Cu3Co [Pmm2]
functional: GGA-PBEsol
crystallographic density D_x: 9.321 g/cm³
⟨d_NN⟩: 2.447 Å
lattice constant a: 2.447 Å
unit-cell edge length b: 4.136 Å
lattice parameter c: 4.394 Å
average distance from the Cu site to its 12 nearest neighbors: 2.506 Å

VCrN2 [P63/mmc]
functional: GGA-PBE
remark: doubtful
crystallographic density D_x: 6.507 g/cm³
⟨d_NN⟩: 2.038 Å
lattice constant a: 2.722 Å
lattice parameter c: 10.42 Å
average distance from the Cr site to its 6 nearest neighbors: 2.035 Å

Au2Bi [Fd-3m]
functional: GGA-PBEsol
crystallographic density D_x: 15.81 g/cm³
⟨d_NN⟩: 2.980 Å
lattice constant a: 7.971 Å
average distance from the Bi site to its 16 nearest neighbors: 3.341 Å
observed: density = 15.46 g/cm³ (maldonite), a = 7.958 Å (maldonite)

rock-salt molybdenum mononitride
functional: GGA-PBEsol
crystallographic density D_x: 9.221 g/cm³
⟨d_NN⟩: 2.147 Å
lattice constant a: 4.295 Å
average distance from the Mo site to its 6 nearest neighbors: 2.147 Å
observed: MoN (B1 (rock-salt), Fm-3m): a = 4.21 Å (polycrystalline sputtered film, stoichiometric, X-ray diffraction); MoN (hexagonal): density = 9.18 g/cm³ (theoretical density)

Mg3Zn4O7 [R3m, no. 160], ordered, space group R3m, 14% unlike pairs
functional: GGA-PBE
crystallographic density D_x: 4.299 g/cm³
⟨d_NN⟩: 1.997 Å
lattice constant a: 3.268 Å
lattice parameter c: 55.93 Å

sodium bismuthide [Fm-3m, no. 225]
functional: GGA-PBEsol
crystallographic density D_x: 4.204 g/cm³
⟨d_NN⟩: 3.291 Å
lattice constant a: 7.601 Å
average distance from the Na site to its 8 nearest neighbors: 3.291 Å
observed: Na3Bi (hexagonal, P63/mmc): density = 3.7 g/cm³ (calculated density)

CeCo2GeSi [I4mm, no. 107]
functional: GGA-PBE
crystallographic density D_x: 7.497 g/cm³
⟨d_NN⟩: 2.462 Å
lattice constant a: 4.027 Å
lattice parameter c: 9.799 Å
average distance from the Ce site to its 22 nearest neighbors: 3.351 Å

Ta3Ga2 [P4/mbm]
functional: GGA-PBE
crystallographic density D_x: 13.43 g/cm³
⟨d_NN⟩: 2.586 Å
lattice constant a: 6.924 Å
lattice parameter c: 3.519 Å
first-shell ⟨d⟩ at the Ta site: 2.713 Å